Calculated properties

decomposition of surface-bound CH3CHCHC to surface-bound CH2CHCHC and hydrogen adatom on Rh(211) | rev-vdW-DF2 (remark: not checked against measurements) | ΔE_rxn (species adsorbed separately) -0.40 eV